First-principles data

1. intermetallic Li$_{4}$PdCdIn$_{2}$ (R3m), neutral Cd monovacancy (VCd), 32 atoms per supercell: PBE electronic density of states near the Fermi level (within about 0.4 eV) 0.348 states/eV per atom
2. WTi3Si4 (Pmm2), Mn substituting for Ti (site 1 of 3), 1 in 12: LDA electronic density of states near the Fermi level (within about 0.4 eV) 0.599 states/eV per atom
3. TaNbC2 (P-6m2), Cl substituting for C (next to 3 Nb and 2 Ta), 1 in 16: LDA electronic density of states near the Fermi level (within about 0.4 eV) 0.378 states/eV per atom
4. intermetallic PtNi$_{2}$ (P-3m1), (0001) biaxial strain ε = -3% (a {111} plane of the underlying cubic structure): PBE electronic density of states near the Fermi level (within about 0.4 eV) 1.390 states/eV per atom, DOS spin polarization near E$_{F}$ -62.59 %, highest spin magnetic moment among all atomic sites 0.771 μB
5. Re$_{4}$Y$_{2}$SiGeC$_{2}$ (Amm2): optB88-vdW electronic density of states near the Fermi level (within about 0.4 eV) 0.535 states/eV per atom
6. Hf$_{4}$Co$_{7}$Ge$_{6}$ (hafnium cobalt germanide) (Im-3m): PBE electronic density of states near the Fermi level (within about 0.4 eV) 0.481 states/eV per atom
7. Si$_{4}$Ge$_{3}$C (P-43m), Al at the Si position (AlSi), 1 in every 16 substituted: PBEsol (remark: doubtful) electronic density of states near the Fermi level (within about 0.4 eV) 0.179 states/eV per atom
8. Ba$_{2}$ZrNbO$_{6}$ (barium zirconium niobium oxide) (Fm-3m), Fe at the Nb position (FeNb), 1 in every 4 substituted: PW91 (remark: doubtful) electronic density of states near the Fermi level (within about 0.4 eV) 0.156 states/eV per atom
9. Si$_{3}$CGe$_{2}$ (P3m1), neutral F interstitial (F$_{i}$), 24 atoms per supercell: PBE electronic density of states near the Fermi level (within about 0.4 eV) 0.186 states/eV per atom
10. InGa2AlSe6 (R3): PBEsol (remark: doubtful) electronic density of states near the Fermi level (within about 0.4 eV) 0.024 states/eV per atom
11. GeSb2Te4 (R-3m): r2SCAN electronic density of states near the Fermi level (within about 0.4 eV) 0.429 states/eV per atom
12. IrNiAs (iridium nickel arsenide) (P4/nmm): PBEsol electronic density of states near the Fermi level (within about 0.4 eV) 0.261 states/eV per atom